K₄Ni₃Si₁₂P₈ in Pm-3n by r²SCAN => rigidity modulus 58 GPa, modulus of elasticity in tension 141 GPa